Calculated properties

ZnAuBa₂ (P4/mmm) / r2SCAN meta-GGA / number of electrons in occupied 5p states per Ba atom: 6.0 / centre of gravity of the occupied Ba 5p states with respect to the Fermi energy: -14.21 eV / number of electrons in occupied 5d states per Au atom: 9.9 / centre of gravity of the occupied Au 5d states with respect to the Fermi energy: -4.48 eV / number of electrons in occupied 3d states per Zn atom: 10 / centre of gravity of the occupied Zn 3d states with respect to the Fermi energy: -7.26 eV
C₁₈H₁₄N₂ (Pc) / r2SCAN+rVV10 / number of electrons in occupied 2p states per C atom: 2.8 / occupied C 2p band centre relative to the VBM: -4.74 eV / number of electrons in occupied 1s states per H atom: 0.7 / occupied H 1s band centre relative to the VBM: -5.82 eV / number of electrons in occupied 2p states per N atom: 3.7 / occupied N 2p band centre relative to the VBM: -4.89 eV
C₃₄H₈Cu₄F₂₀ (P1̄) / r2SCAN+rVV10 / number of electrons in occupied 2p states per F atom: 5.1 / occupied F 2p band centre relative to the VBM: -6.83 eV
Sc₆PTe₃Se₂ (C2/m) / r2SCAN meta-GGA / number of electrons in occupied 5p states per Te atom: 4.7 / centre of gravity of the occupied Te 5p states with respect to the Fermi energy: -3.97 eV / number of electrons in occupied 4p states per Se atom: 4.8 / centre of gravity of the occupied Se 4p states with respect to the Fermi energy: -5.00 eV
Ag₂Ca₂Ba (I4/mmm) / r2SCAN meta-GGA / number of electrons in occupied 5p states per Ba atom: 6.0 / centre of gravity of the occupied Ba 5p states with respect to the Fermi energy: -14.52 eV / number of electrons in occupied 4d states per Ag atom: 9.9 / centre of gravity of the occupied Ag 4d states with respect to the Fermi energy: -5.00 eV
NpRbCsBr₆ (P3̄1c) / r2SCAN+U / number of electrons in occupied 5p states per Cs atom: 6.0 / occupied Cs 5p band centre relative to the VBM: -6.70 eV / number of electrons in occupied 4p states per Rb atom: 6.0 / occupied Rb 4p band centre relative to the VBM: -9.56 eV / number of electrons in occupied 6d states per Np atom: 2.2 / number of electrons in occupied 5f states per Np atom: 3.8
AlScMgO₄ (Imma) / r2SCAN meta-GGA / number of electrons in occupied 3d states per Sc atom: 1.2 / occupied Sc 3d band centre relative to the VBM: -2.64 eV / number of electrons in occupied 3p states per Al atom: 0.7 / occupied Al 3p band centre relative to the VBM: -3.16 eV / number of electrons in occupied 2p states per O atom: 5.2 / occupied O 2p band centre relative to the VBM: -1.99 eV
Al₄Pt₃IrLa₂ (P4̄m2) / r2SCAN meta-GGA / number of electrons in occupied 5d states per La atom: 2.1 / centre of gravity of the occupied La 5d states with respect to the Fermi energy: -2.74 eV / number of electrons in occupied 4f states per La atom: 0.2 / centre of gravity of the occupied La 4f states with respect to the Fermi energy: -2.17 eV / number of electrons in occupied 5d states per Ir atom: 8.1 / centre of gravity of the occupied Ir 5d states with respect to the Fermi energy: -2.90 eV
C₁₀H₁₃ClN₄O (Cc) / r2SCAN+rVV10 / number of electrons in occupied 2p states per C atom: 2.7 / occupied C 2p band centre relative to the VBM: -5.19 eV / number of electrons in occupied 1s states per H atom: 0.7 / occupied H 1s band centre relative to the VBM: -5.33 eV / number of electrons in occupied 2p states per O atom: 4.6 / occupied O 2p band centre relative to the VBM: -3.30 eV
CoIr2 (Immm) / r2SCAN meta-GGA / number of electrons in occupied 3d states per Co atom: 7.7 / centre of gravity of the occupied Co 3d states with respect to the Fermi energy: -2.49 eV / number of electrons in occupied 5d states per Ir atom: 7.9 / centre of gravity of the occupied Ir 5d states with respect to the Fermi energy: -3.96 eV
ZnZrGe (Pnma) / r2SCAN meta-GGA / number of electrons in occupied 4p states per Ge atom: 3.5 / centre of gravity of the occupied Ge 4p states with respect to the Fermi energy: -3.81 eV
C10H11Cl2NO2 (Pc) / r2SCAN+rVV10 / number of electrons in occupied 2p states per N atom: 1.8 / occupied N 2p band centre relative to the VBM: -8.08 eV / number of electrons in occupied 3p states per Cl atom: 5.1 / occupied Cl 3p band centre relative to the VBM: -2.32 eV
NbAuGa (P21/m) / r2SCAN meta-GGA / number of electrons in occupied 4d states per Nb atom: 4.3 / centre of gravity of the occupied Nb 4d states with respect to the Fermi energy: -1.99 eV / number of electrons in occupied 5d states per Au atom: 9.6 / centre of gravity of the occupied Au 5d states with respect to the Fermi energy: -4.98 eV / number of electrons in occupied 4s states per Ga atom: 1.1 / centre of gravity of the occupied Ga 4s states with respect to the Fermi energy: -6.95 eV
CaY (R-3m) / r2SCAN meta-GGA / number of electrons in occupied 4d states per Y atom: 2.1 / centre of gravity of the occupied Y 4d states with respect to the Fermi energy: -0.89 eV
ScLu₃O₆ (R3̄) / r2SCAN meta-GGA / number of electrons in occupied 2p states per O atom: 5.0 / occupied O 2p band centre relative to the VBM: -1.88 eV
Ga₂Ni₂ScY (P3̄m1) / r2SCAN meta-GGA / number of electrons in occupied 4s states per Ga atom: 1.2 / centre of gravity of the occupied Ga 4s states with respect to the Fermi energy: -6.63 eV / number of electrons in occupied 4p states per Ga atom: 2.6 / centre of gravity of the occupied Ga 4p states with respect to the Fermi energy: -2.33 eV
Fe₃LaBa₂O₈ (P4/mmm) / r2SCAN+U / number of electrons in occupied 5p states per Ba atom: 5.9 / occupied Ba 5p band centre relative to the VBM: -11.34 eV / number of electrons in occupied 5d states per La atom: 1.2 / occupied La 5d band centre relative to the VBM: -3.92 eV / number of electrons in occupied 4f states per La atom: 0.2 / occupied La 4f band centre relative to the VBM: -2.71 eV
Cd(BrO₃)₂·2H₂O (P2₁2₁2₁) / r2SCAN+rVV10 / number of electrons in occupied 2p states per O atom: 4.8 / occupied O 2p band centre relative to the VBM: -2.41 eV
BiCuBa (P6₃/mmc) / r2SCAN+rVV10 / number of electrons in occupied 6p states per Bi atom: 4.6 / centre of gravity of the occupied Bi 6p states with respect to the Fermi energy: -2.58 eV
NpCeSr₂S₆ (P2₁/c) / r2SCAN+rVV10 / number of electrons in occupied 5d states per Ce atom: 2.2 / number of electrons in occupied 4f states per Ce atom: 1.0 / occupied Ce 4f band centre relative to the VBM: -1.27 eV / number of electrons in occupied 6d states per Np atom: 2.4 / number of electrons in occupied 5f states per Np atom: 3.9 / occupied Np 5f band centre relative to the VBM: -0.74 eV
CrLaSe₃ (Pnma) / r2SCAN meta-GGA / number of electrons in occupied 5d states per La atom: 1.8 / number of electrons in occupied 4f states per La atom: 0.2 / occupied La 4f band centre relative to the VBM: -2.27 eV / number of electrons in occupied 3d states per Cr atom: 4.7 / occupied Cr 3d band centre relative to the VBM: -2.63 eV / number of electrons in occupied 4p states per Se atom: 4.6
BaGe2Br6 (C2/m) / r2SCAN+rVV10 / number of electrons in occupied 5p states per Ba atom: 6.0 / occupied Ba 5p band centre relative to the VBM: -12.48 eV / number of electrons in occupied 4s states per Ge atom: 1.9 / occupied Ge 4s band centre relative to the VBM: -6.38 eV / number of electrons in occupied 4p states per Ge atom: 1.7 / number of electrons in occupied 4p states per Br atom: 5.4
VTlF₂ (R3̄m) / r2SCAN+U+rVV10 / number of electrons in occupied 2p states per F atom: 5.6 / centre of gravity of the occupied F 2p states with respect to the Fermi energy: -8.27 eV
Sc₆SeO₁₂ (R3̄) / r2SCAN meta-GGA / number of electrons in occupied 3d states per Sc atom: 1.2 / occupied Sc 3d band centre relative to the VBM: -2.37 eV / number of electrons in occupied 4p states per Se atom: 1.4 / occupied Se 4p band centre relative to the VBM: -6.05 eV / number of electrons in occupied 2p states per O atom: 4.9 / occupied O 2p band centre relative to the VBM: -1.99 eV
ordered Hf₀.₁₂₅Zr₀.₆₂₅Ti₀.₂₅ (Immm) / r2SCAN meta-GGA / number of electrons in occupied 5d states per Hf atom: 2.9 / centre of gravity of the occupied Hf 5d states with respect to the Fermi energy: -1.52 eV / number of electrons in occupied 4d states per Zr atom: 3.2 / centre of gravity of the occupied Zr 4d states with respect to the Fermi energy: -1.61 eV / number of electrons in occupied 3d states per Ti atom: 2.9 / centre of gravity of the occupied Ti 3d states with respect to the Fermi energy: -1.21 eV
Ag2GaAlTe4 (I-4) / r2SCAN+rVV10 / number of electrons in occupied 5s states per Te atom: 1.7 / occupied Te 5s band centre relative to the VBM: -11.39 eV / number of electrons in occupied 5p states per Te atom: 4.5 / occupied Te 5p band centre relative to the VBM: -2.74 eV
La2Zn3Ga5 (Ibam) / r2SCAN meta-GGA / number of electrons in occupied 4s states per Ga atom: 1.2 / centre of gravity of the occupied Ga 4s states with respect to the Fermi energy: -6.63 eV / number of electrons in occupied 4p states per Ga atom: 2.5 / centre of gravity of the occupied Ga 4p states with respect to the Fermi energy: -3.10 eV
Pt₂IrRhLa₈ (P2/m) / r2SCAN meta-GGA / number of electrons in occupied 5d states per Ir atom: 7.9 / centre of gravity of the occupied Ir 5d states with respect to the Fermi energy: -2.98 eV / number of electrons in occupied 5d states per Pt atom: 8.8 / centre of gravity of the occupied Pt 5d states with respect to the Fermi energy: -3.93 eV
Ga₂Pt₂Ba (P4/nmm) / r2SCAN meta-GGA / number of electrons in occupied 5p states per Ba atom: 5.9 / centre of gravity of the occupied Ba 5p states with respect to the Fermi energy: -13.29 eV / number of electrons in occupied 5d states per Pt atom: 9.1 / centre of gravity of the occupied Pt 5d states with respect to the Fermi energy: -3.33 eV / number of electrons in occupied 4s states per Ga atom: 1.4 / centre of gravity of the occupied Ga 4s states with respect to the Fermi energy: -6.43 eV
InCuRhNi (F4̄3m) / r2SCAN meta-GGA / number of electrons in occupied 5s states per In atom: 1.2 / centre of gravity of the occupied In 5s states with respect to the Fermi energy: -6.47 eV / number of electrons in occupied 5p states per In atom: 2.3 / centre of gravity of the occupied In 5p states with respect to the Fermi energy: -3.61 eV
GaNiYGe₂ (Cmmm) / r2SCAN meta-GGA / number of electrons in occupied 4d states per Y atom: 2.1 / centre of gravity of the occupied Y 4d states with respect to the Fermi energy: -2.66 eV / number of electrons in occupied 3d states per Ni atom: 8.9 / centre of gravity of the occupied Ni 3d states with respect to the Fermi energy: -2.17 eV / number of electrons in occupied 4s states per Ga atom: 1.1 / centre of gravity of the occupied Ga 4s states with respect to the Fermi energy: -6.29 eV
Tl4Ag6S5 (P31m) / r2SCAN+rVV10 / number of electrons in occupied 6s states per Tl atom: 1.9 / occupied Tl 6s band centre relative to the VBM: -4.73 eV / number of electrons in occupied 6p states per Tl atom: 1.1 / number of electrons in occupied 4d states per Ag atom: 9.7 / occupied Ag 4d band centre relative to the VBM: -4.04 eV / number of electrons in occupied 3p states per S atom: 4.7